{"compound": "CuMnNiO4", "space_group": "Imma", "method": "harmonic phonons (r²SCAN+U, with PBEsol+U's Born charges)", "lowest phonon frequency among zone-center optical and cell-doubling modes (r2SCAN+U) [cm^-1]": 56}